Calculations on Mg4GeSiO8 (F-43m) with GGA-PBEsol yield a ΔEf of -2.7 eV per atom.

With PET-MAD-S 1.6 (machine-learned potential), we obtain for BiSbS3 (C2) (remark: doubtful: it relaxed to a cell whose proportions differ from the given one's by over 8%) a ΔEf of -0.3 eV per atom.

With PET-OMat-S (machine-learned potential), we obtain for CaHfCo5Ni5 (Cmm2) a ΔEf of -0.1 eV per atom.

With BLYP, we obtain for PdAuSn2 (P-3m1) a ΔEf of -0.3 eV per atom.

Calculations on Mg2CdWTe6 (Pmmn) with PET-OMAD-S (machine-learned potential) yield a ΔEf of -0.1 eV per atom.

Calculations on LiSn2C4 (Amm2) with GGA-PBE yield a ΔEf of 0.7 eV per atom.

With SevenNet-l3i5 (machine-learned potential), we obtain for TaNbC (P3m1) a ΔEf of -0.6 eV per atom.

Calculations on LuYAl2O6 (P-3m1) with TPSS (remark: doubtful: it includes the strain energy of another functional's geometry) yield a ΔEf of -3.4 eV per atom.

Calculations on YGa5Al2O12 (R3) with GGA-PBEsol yield a ΔEf of -2.4 eV per atom.

Calculations on Sr3Zr2RuO9 (P4/mmm) with MACE-MPA-0 (machine-learned potential) yield a ΔEf of -2.9 eV per atom.

Calculations on δ-H4NBr with r2SCAN+rVV10 yield a ΔEf of -0.7 eV per atom. As measured, H4NBr (solid, Pm-3m) has a formation enthalpy of -270.8 kJ/mol, or -0.4678 eV/atom (298 K).

Calculations on Mg14ZnIn (Amm2) with GGA-PBE yield a ΔEf of 0.0 eV per atom.

Calculations on BST50 (BaSrTi2O6) (Fm-3m) with GGA-PBEsol yield a ΔEf of -3.2 eV per atom.

Calculations on BaSrNb2O6 (P4/mmm) with GGA-PBEsol yield a ΔEf of -3.0 eV per atom.

With r²SCAN, we obtain for InGaNSb (P3m1) a ΔEf of 0.0 eV per atom.

With GGA-PBEsol, we obtain for Sr2H3NO6 (P-62m) a ΔEf of -1.7 eV per atom.

With rVV10, we obtain for GeTaCSn (R3m) a ΔEf of 0.3 eV per atom.

With DFT-LDA, we obtain for WNb2CrN4 (P-3m1) (remark: not the ground state; doubtful: it includes the strain energy of another functional's geometry) a ΔEf of -1.1 eV per atom.

Calculations on Ta3NbO10 (Pm) with GGA-PBEsol yield a ΔEf of -2.8 eV per atom.

Calculations on Hf4Zr2SiGeO16 (P-4m2) with GGA-PBEsol yield a ΔEf of -3.1 eV per atom.

Calculations on half-Heusler LiMgBi (F-43m) with GGA-PBEsol yield a ΔEf of -0.4 eV per atom.

Calculations on Li4Mn3In3O12 (F222) with PBE+U yield a ΔEf of -2.0 eV per atom.

Calculations on ReNiP (P-62m) with GGA-PBE yield a ΔEf of -0.3 eV per atom.

With TPSS, we obtain for In3Al2As2Sb3 (Imm2) (remark: doubtful: it includes the strain energy of another functional's geometry) a ΔEf of -0.2 eV per atom.